Calculated properties

According to rev-vdW-DF2, PdSeS (Pca2₁) ((001) plane strained biaxially by -2%) has a longest distance from Se to its first shell of neighbours of 2.458 Å and a strain normal to the (001) plane of 4.909 %.
According to PBE+D3(BJ), NbW₃S₇Se (Pm) (under uniaxial strain of +1% in the [100] direction) has a longest distance from Se to its first shell of neighbours of 2.545 Å and a mean transverse strain of -0.153 %.
According to rev-vdW-DF2, PbGeSSe (Pm) (-1.2% biaxial strain in the (001) plane) has a longest distance from Se to its first shell of neighbours of 3.262 Å and a strain normal to the (001) plane of 0.557 %.
At the PBE+D3(BJ) level, ordered Sb₂Se₁.₅S₁.₅ (Pmn2₁) ((010) plane strained biaxially by -0.8%) shows a longest distance from Se to its first shell of neighbours of 3.034 Å and a strain normal to the (010) plane of 0.828 %.
At the PBE+D3(BJ) level, ordered WS₁.₅Se₀.₅ (Pmm2) (under uniaxial strain of -1% in the [001] direction) shows a longest distance from Se to its first shell of neighbours of 2.523 Å and a mean transverse strain of 0.172 %.
According to GGA-PBEsol, Sc₂ZrAs₂Se₂ (Pmmm) ((010) plane strained biaxially by +3%) has a longest distance from Se to its first shell of neighbours of 2.763 Å and a strain normal to the (010) plane of -0.755 %.
According to PBE+D3(BJ), MoReS₂Se₂ (Pm) ((001) plane strained biaxially by -2.4%) has a longest distance from Se to its first shell of neighbours of 2.568 Å and a strain normal to the (001) plane of 1.298 %.
At the rVV10 level, ordered SnS₀.₅Se₀.₅ (Pmn2₁) (under 2 GPa pressure) shows a longest distance from Se to its first shell of neighbours of 2.815 Å and a change in volume of -5.522 %.
At the GGA-PBEsol level, PbTiTa₂Se₈ (Cm) ((001) plane strained biaxially by +0.8%) shows a longest distance from Se to its first shell of neighbours of 2.689 Å and a strain normal to the (001) plane of -0.677 %.
According to PBE+D3(BJ), TaW₂ReSe₈ (Pmm2) (under uniaxial strain of +0.8% in the [001] direction) has a longest distance from Se to its first shell of neighbours of 2.572 Å and a mean transverse strain of -0.144 %.
According to GGA-PBEsol, Mg₂Zn₂SeTe₃ (Pm) ((001) plane strained biaxially by +2%) has a longest distance from Se to its first shell of neighbours of 2.608 Å and a strain normal to the (001) plane of -1.394 %.
According to GGA-PBE, PtPdTe₂Se₂ (Pm) (under 1.5 GPa pressure) has a longest distance from Se to its first shell of neighbours of 2.649 Å and a change in volume of -2.712 %.
According to r2SCAN+D3(BJ), Zr2TiSSe5 (Cm) (at 4 GPa) has a longest distance from Se to its first shell of neighbours of 2.666 Å and a change in volume of -8.535 %.
At the PBE+D3(BJ) level, ordered W₀.₇₅Mo₀.₂₅Se₂ (Imm2) ((010) plane strained biaxially by -0.75%) shows a longest distance from Se to its first shell of neighbours of 2.532 Å and a strain normal to the (010) plane of 0.302 %.
According to PBE+D3(BJ), ordered WS₀.₇₅Se₁.₂₅ (Cm) ((100) plane strained biaxially by +1.5%) has a longest distance from Se to its first shell of neighbours of 2.546 Å and a strain normal to the (100) plane of -0.531 %.
According to r²SCAN, orthorhombic Cu₂GeSe₃ (Imm2) ((001) plane strained biaxially by +1%) has a longest distance from Se to its first shell of neighbours of 2.511 Å.